Simulation summary

Q: What does DFT (r2SCAN) give for Ga3Ag12Mg (space group P4/mmm)?
A: The shortest Ag–Ag bond length is 2.87 Å, the Ag–Ga nearest-neighbor distance is 2.87 Å and the Mg–Ag nearest-neighbor distance is 2.89 Å.

Task: estimate the r2SCAN+U result for FeCoMg14O16 (space group Pmmm).
Answer: Mg–O nearest-neighbor distance 2.06 Å, Co–O nearest-neighbor distance 2.08 Å and Fe–O nearest-neighbor distance 2.10 Å